beta-SiC, Zn incorporated on the C sublattice (ZnC), with the pure elements as reservoirs
functional: HSE
remark: not checked against measurements
defect formation energy ΔH_D,q (q = -1, E_F = E_V): 9.83 eV

zinc blende CdS, As incorporated on the S sublattice (AsS), in the growth that favours it most, with chemical potentials relative to the elements of -0.1 eV for As and -1.38 eV for S
functional: r2SCAN with HSE06 band edges + a polaron self-interaction correction
remark: not checked against measurements
defect formation energy ΔH_D,q (q = 0, E_F = E_V): 1.22 eV
defect formation enthalpy with the Fermi energy at midgap: 1.22 eV